We ran r2SCAN on K2Li(NH2)3 [P42/m] and found that its total (electronic + ionic) dielectric constant is 11.
When BaMnSi2S6 [C2/c] is calculated with r2SCAN, the root-mean-square displacement of Ba along one axis at 0 K is 0.044 Å, the root-mean-square displacement of Mn along one axis at 0 K is 0.055 Å, the root-mean-square displacement of Si along one axis at 0 K is 0.049 Å and the root-mean-square displacement of S along one axis at 0 K is 0.055 Å.
We ran r2SCAN on Mg3Ta2O8 [C2/c] and found that its phonon free energy Fph(50 K) is 73 meV per atom, its phonon free energy Fph(100 K) is 71 meV per atom, its phonon free energy Fph(200 K) is 63 meV per atom, its phonon free energy Fph(298 K) is 48 meV per atom, its phonon free energy Fph(600 K) is -33 meV per atom and its phonon free energy Fph(1000 K) is -195 meV per atom.
We ran r2SCAN on AuGaS2 (gold gallium sulfide) [Cc] (at T = 600 K) and found that its frequency below which phonons contribute 50% of κL in 100 nm grains is 33 cm-1 and its frequency below which phonons contribute 90% of κL in 100 nm grains is 119 cm-1.